Computed values

Ba₄Pd₃ intermetallic (space group R3̄m); r2SCAN meta-GGA; real part of the dielectric function at 633 nm: 1.1; imaginary part of the relative permittivity at 633 nm: 14